When Pd2AgSn8 (C2/m) is calculated with r²SCAN, the states at the Fermi level per eV per atom of its element (Pd 4d) is 0.20, the states at the Fermi level per eV per atom of its element (Ag 4d) is 0.046, the states at the Fermi level per eV per atom of its element (Sn 5s) is 0.094 and the states at the Fermi level per eV per atom of its element (Sn 5p) is 0.39. When In3Au4Si (Pmm2) is calculated with r²SCAN, the states at the Fermi level per eV per atom of its element (Au 5d) is 0.070, the states at the Fermi level per eV per atom of its element (In 5s) is 0.098, the states at the Fermi level per eV per atom of its element (In 5p) is 0.27 and the states at the Fermi level per eV per atom of its element (Si 3p) is 0.46. When GaZn3Ag (Cmcm) is calculated with r²SCAN, the states at the Fermi level per eV per atom of its element (Ag 4d) is 0.039, the states at the Fermi level per eV per atom of its element (Zn 3d) is 0.006, the states at the Fermi level per eV per atom of its element (Ga 4s) is 0.057 and the states at the Fermi level per eV per atom of its element (Ga 4p) is 0.33. When FeMnTe4 (C2/m) is calculated with r2SCAN+rVV10, the states at the Fermi level per eV per atom of its element (Mn 3d) is 0.26, the states at the Fermi level per eV per atom of its element (Fe 3d) is 0.78, the states at the Fermi level per eV per atom of its element (Te 5s) is 0.012 and the states at the Fermi level per eV per atom of its element (Te 5p) is 0.40. When Rh2CaBaN2 (P-4m2) is calculated with r²SCAN, the states at the Fermi level per eV per atom of its element (Ba 5d) is 0.21, the states at the Fermi level per eV per atom of its element (Ca 3d) is 0.15, the states at the Fermi level per eV per atom of its element (Rh 4d) is 0.56 and the states at the Fermi level per eV per atom of its element (N 2p) is 0.28. We ran r²SCAN on Ga4Mg6Sr (P-6m2) and found that its states at the Fermi level per eV per atom of its element (Sr 4d) is 0.38, its states at the Fermi level per eV per atom of its element (Ga 4s) is 0.058 and its states at the Fermi level per eV per atom of its element (Ga 4p) is 0.48. When Zr3RuS6 (R-3) is calculated with r²SCAN, the states at the Fermi level per eV per atom of its element (Zr 4d) is 0.86, the states at the Fermi level per eV per atom of its element (Ru 4d) is 0.90 and the states at the Fermi level per eV per atom of its element (S 3p) is 0.10. We ran r2SCAN+rVV10 on BiYTe (I4/mmm) and found that its states at the Fermi level per eV per atom of its element (Y 4d) is 0.056, its states at the Fermi level per eV per atom of its element (Bi 6s) is 0.019, its states at the Fermi level per eV per atom of its element (Bi 6p) is 0.20, its states at the Fermi level per eV per atom of its element (Te 5s) is 0.00 and its states at the Fermi level per eV per atom of its element (Te 5p) is 0.055. We ran r²SCAN on Al9Fe3Y2 (C2/c) and found that its states at the Fermi level per eV per atom of its element (Y 4d) is 0.45, its states at the Fermi level per eV per atom of its element (Fe 3d) is 0.95 and its states at the Fermi level per eV per atom of its element (Al 3p) is 0.19. When Ir2Sm5 (C2/c) is calculated with r²SCAN, the states at the Fermi level per eV per atom of its element (Sm 5d) is 1.02 and the states at the Fermi level per eV per atom of its element (Ir 5d) is 0.25. When ScPd3Ge2 (C2/m) is calculated with r²SCAN, the states at the Fermi level per eV per atom of its element (Sc 3d) is 0.87, the states at the Fermi level per eV per atom of its element (Pd 4d) is 0.31, the states at the Fermi level per eV per atom of its element (Ge 4s) is 0.040 and the states at the Fermi level per eV per atom of its element (Ge 4p) is 0.48. We ran r2SCAN+rVV10 on Ca2PuTe3 (Immm) and found that its states at the Fermi level per eV per atom of its element (Ca 3d) is 0.11, its states at the Fermi level per eV per atom of its element (Pu 6d) is 0.28, its states at the Fermi level per eV per atom of its element (Pu 5f) is 1.19, its states at the Fermi level per eV per atom of its element (Te 5s) is 0.001 and its states at the Fermi level per eV per atom of its element (Te 5p) is 0.030. When GaZnCuBa (R3m) is calculated with r²SCAN, the states at the Fermi level per eV per atom of its element (Ba 5d) is 1.11, the states at the Fermi level per eV per atom of its element (Cu 3d) is 0.086, the states at the Fermi level per eV per atom of its element (Zn 3d) is 0.011, the states at the Fermi level per eV per atom of its element (Ga 4s) is 0.027 and the states at the Fermi level per eV per atom of its element (Ga 4p) is 0.44. When AuRhLaGe2 (P4/nmm) is calculated with r²SCAN, the states at the Fermi level per eV per atom of its element (La 5d) is 0.61, the states at the Fermi level per eV per atom of its element (La 4f) is 0.094, the states at the Fermi level per eV per atom of its element (Rh 4d) is 0.44, the states at the Fermi level per eV per atom of its element (Au 5d) is 0.10, the states at the Fermi level per eV per atom of its element (Ge 4s) is 0.031 and the states at the Fermi level per eV per atom of its element (Ge 4p) is 0.40. We ran r²SCAN on Zn4Pd5Sr2 (Fmmm) and found that its states at the Fermi level per eV per atom of its element (Sr 4d) is 0.46, its states at the Fermi level per eV per atom of its element (Pd 4d) is 0.14 and its states at the Fermi level per eV per atom of its element (Zn 3d) is 0.008. When Ga2IrRu (P4/mmm) is calculated with r²SCAN, the states at the Fermi level per eV per atom of its element (Ru 4d) is 0.46, the states at the Fermi level per eV per atom of its element (Ir 5d) is 0.26, the states at the Fermi level per eV per atom of its element (Ga 4s) is 0.028 and the states at the Fermi level per eV per atom of its element (Ga 4p) is 0.094. We ran r²SCAN on CuNi6Cr (P4/mmm) and found that its states at the Fermi level per eV per atom of its element (Cr 3d) is 0.99, its states at the Fermi level per eV per atom of its element (Ni 3d) is 0.92 and its states at the Fermi level per eV per atom of its element (Cu 3d) is 0.25. When RhNi2Co5 (Pmmn) is calculated with r²SCAN, the states at the Fermi level per eV per atom of its element (Co 3d) is 0.50, the states at the Fermi level per eV per atom of its element (Ni 3d) is 0.47 and the states at the Fermi level per eV per atom of its element (Rh 4d) is 0.35. When Al8Fe4Ca (I4/mmm) is calculated with r²SCAN, the states at the Fermi level per eV per atom of its element (Ca 3d) is 0.29, the states at the Fermi level per eV per atom of its element (Fe 3d) is 0.87 and the states at the Fermi level per eV per atom of its element (Al 3p) is 0.20. When Co2Si-type dinickel germanide is calculated with r²SCAN, the states at the Fermi level per eV per atom of its element (Ni 3d) is 0.55, the states at the Fermi level per eV per atom of its element (Ge 4s) is 0.038 and the states at the Fermi level per eV per atom of its element (Ge 4p) is 0.30. When Bi2InPd7Sb2 (C2/m) is calculated with r²SCAN, the states at the Fermi level per eV per atom of its element (Sb 5p) is 0.53. We ran r²SCAN on Ba3In4Sn4 (Immm) and found that its states at the Fermi level per eV per atom of its element (Ba 5d) is 0.26, its states at the Fermi level per eV per atom of its element (In 5s) is 0.14, its states at the Fermi level per eV per atom of its element (In 5p) is 0.23, its states at the Fermi level per eV per atom of its element (Sn 5s) is 0.064 and its states at the Fermi level per eV per atom of its element (Sn 5p) is 0.27. We ran r²SCAN on Pt2LaCaAs2 (P-3m1) and found that its states at the Fermi level per eV per atom of its element (Ca 3d) is 0.10, its states at the Fermi level per eV per atom of its element (La 5d) is 0.16, its states at the Fermi level per eV per atom of its element (La 4f) is 0.043, its states at the Fermi level per eV per atom of its element (Pt 5d) is 0.20, its states at the Fermi level per eV per atom of its element (As 4s) is 0.018 and its states at the Fermi level per eV per atom of its element (As 4p) is 0.23. When Al2AgSr (R3m) is calculated with r²SCAN, the states at the Fermi level per eV per atom of its element (Sr 4d) is 0.51, the states at the Fermi level per eV per atom of its element (Ag 4d) is 0.044 and the states at the Fermi level per eV per atom of its element (Al 3p) is 0.39. When InRh3C (Pm-3m) is calculated with r²SCAN, the states at the Fermi level per eV per atom of its element (Rh 4d) is 0.28, the states at the Fermi level per eV per atom of its element (In 5s) is 0.00, the states at the Fermi level per eV per atom of its element (In 5p) is 0.013 and the states at the Fermi level per eV per atom of its element (C 2p) is 0.006. When MnInHfS3 (Cmcm) is calculated with r²SCAN, the states at the Fermi level per eV per atom of its element (Mn 3d) is 0.54, the states at the Fermi level per eV per atom of its element (In 5s) is 0.029, the states at the Fermi level per eV per atom of its element (In 5p) is 0.26, the states at the Fermi level per eV per atom of its element (Hf 5d) is 0.64 and the states at the Fermi level per eV per atom of its element (S 3p) is 0.055. When La5Sb4S (Immm) is calculated with r2SCAN+rVV10, the states at the Fermi level per eV per atom of its element (La 5d) is 0.40, the states at the Fermi level per eV per atom of its element (La 4f) is 0.057, the states at the Fermi level per eV per atom of its element (Sb 5s) is 0.001, the states at the Fermi level per eV per atom of its element (Sb 5p) is 0.084 and the states at the Fermi level per eV per atom of its element (S 3p) is 0.028. We ran r²SCAN on In2PtRh3Y2 (P3m1) and found that its states at the Fermi level per eV per atom of its element (Y 4d) is 0.51, its states at the Fermi level per eV per atom of its element (Rh 4d) is 0.48, its states at the Fermi level per eV per atom of its element (Pt 5d) is 0.17, its states at the Fermi level per eV per atom of its element (In 5s) is 0.056 and its states at the Fermi level per eV per atom of its element (In 5p) is 0.40. When AlZn4 (I4/m) is calculated with r²SCAN, the states at the Fermi level per eV per atom of its element (Zn 3d) is 0.011 and the states at the Fermi level per eV per atom of its element (Al 3p) is 0.34. When MgVCo2 (P4/mmm) is calculated with r²SCAN, the states at the Fermi level per eV per atom of its element (V 3d) is 0.35 and the states at the Fermi level per eV per atom of its element (Co 3d) is 0.30. When Sn6V6Y (P6/mmm) is calculated with r²SCAN, the states at the Fermi level per eV per atom of its element (Y 4d) is 0.15, the states at the Fermi level per eV per atom of its element (V 3d) is 0.52, the states at the Fermi level per eV per atom of its element (Sn 5s) is 0.009 and the states at the Fermi level per eV per atom of its element (Sn 5p) is 0.088. When AgPd3 (Cmmm) is calculated with r²SCAN, the states at the Fermi level per eV per atom of its element (Pd 4d) is 1.18 and the states at the Fermi level per eV per atom of its element (Ag 4d) is 0.064.